crystal  symmetry  case  functional  remark  result
Ag₂Au₂Sn  Cm, #8  -  WC  -  density of states N(E) averaged over approximately EF ± 0.4 eV 0.294 states/eV per atom
Hf₂Ti₃Ir  R3̄m, #166  -  PBEsol  -  density of states N(E) averaged over approximately EF ± 0.4 eV 1.222 states/eV per atom; maximum phonon frequency at Γ (simulation cell) 358.8 cm-1
Ti2NiAl8  P4/mmm  on the lattice of Zr2NiAl8  HSE06  -  density of states N(E) averaged over approximately EF ± 0.4 eV 0.376 states/eV per atom
Fe₆Co₄NiPd  C2/m, #12  -  HSE06  doubtful: it relaxed to a cell whose proportions differ from the given one's by over 8%  density of states N(E) averaged over approximately EF ± 0.4 eV 0.311 states/eV per atom; spin polarisation of the electronic states near the Fermi level -30.50 %; max. atomic spin moment ms 3.498 Bohr magnetons
NbVS₅  Pnma, #62  -  r2SCAN  -  density of states N(E) averaged over approximately EF ± 0.4 eV 0.321 states/eV per atom
ordered WVGe₁.₅Si₂.₅  P4mm, #99  -  r2SCAN  -  density of states N(E) averaged over approximately EF ± 0.4 eV 0.307 states/eV per atom
Zr₂N  P4₂/mnm, #136  -  r²SCAN+SOC  -  density of states N(E) averaged over approximately EF ± 0.4 eV 0.462 states/eV per atom
InAu₂Bi  P1, #1  -  PBEsol  -  density of states N(E) averaged over approximately EF ± 0.4 eV 0.386 states/eV per atom; maximum phonon frequency at Γ (simulation cell) 124.2 cm-1
BaY3Al8  P3m1  -  OFR2  -  density of states N(E) averaged over approximately EF ± 0.4 eV 0.533 states/eV per atom
Hf5TiS6  P-62m  +2% biaxial strain in the (0001) plane  r²SCAN-L  -  density of states N(E) averaged over approximately EF ± 0.4 eV 0.149 states/eV per atom; strain energy per atom 10.19 meV per atom; half-trace of the in-plane stress tensor (compression negative) 5.138 GPa
MgPt₂Ni  C2/m, #12  -  PBEsol  -  density of states N(E) averaged over approximately EF ± 0.4 eV 0.865 states/eV per atom; spin polarisation of the electronic states near the Fermi level -17.13 %; max. atomic spin moment ms 0.461 Bohr magnetons
Y4Fe4B3C  I4mm  -  LDA  -  density of states N(E) averaged over approximately EF ± 0.4 eV 0.831 states/eV per atom
ordered ThSi₀.₅Ge₀.₅Se  Immm, #71  -  rMS-RPBEl  -  density of states N(E) averaged over approximately EF ± 0.4 eV 0.205 states/eV per atom
TiCuAg  P6₃/mmc, #194  -  HISS  -  density of states N(E) averaged over approximately EF ± 0.4 eV 0.566 states/eV per atom; maximum phonon frequency at Γ (simulation cell) 224.9 cm-1; mixing enthalpy with respect to P6/mmm TiCu₂ and P6/mmm TiAg₂ 19.35 meV per atom
Ta4Ni5Ir3  C2/m  -  r²SCAN+rVV10  -  density of states N(E) averaged over approximately EF ± 0.4 eV 0.783 states/eV per atom; mixing enthalpy with respect to Cmmm TaIr₂ and Cmmm TaNi₂ 9.381 meV per atom
YSc₃C₂  R3̄m, #166  -  MS-B86bl  -  density of states N(E) averaged over approximately EF ± 0.4 eV 0.663 states/eV per atom; mixing enthalpy with respect to R3̄m Y₂C and R3̄m Sc₂C 18.75 meV per atom